Calculations on the (1 1 0) surface of tetragonal silicon disulfide (7.6 Å slab) with PBE yield a conduction band minimum below the vacuum level of 4.40 eV. With LDA, we obtain for a two-dimensional (2D) nanosheet of ordered SnS1.5Se0.5 (Cm, No. 8) (1-layer slab) an electron effective mass of 0.35 m_0.